Calculated properties

a-In–Ga–Zn–O with cation ratio In:Ga:Zn = 3:2:1, O atom (bonded to 1 In, 1 Ga and 1 Zn; 3.03 Å from the defect) at interstitial H (charge -1; as H on metal; nearest metals Ga at 1.7 Å, Ga at 1.9 Å, Ga at 2.8 Å, Ga at 2.9 Å and In at 3.3 Å); HSE06 on r2SCAN geometries (remark: such values missed their lab check; a learned potential made the glass; usually not the lowest form at this charge); quadrupole coupling C_Q of ¹⁷O: 5.63 MHz
zinc-blende ZnS(110), with one H2S for each top Zn, a third of them split into SH and H, band of the S-H stretch of weakly hydrogen-bonded SH2 bonded to Zn (the highest in wavenumber of 4 such; one mode per cell), 1.2 nm² cell; PBEsol; mean length of the stretching bonds: 1.385 Å